Calculated properties

* SrAgGeNbO₆ (R3): HSE06 calculated band gap 4.20 eV
* BiCuTiO₄ (P3): r2SCAN+rVV10 net moment 0.00 μB per atom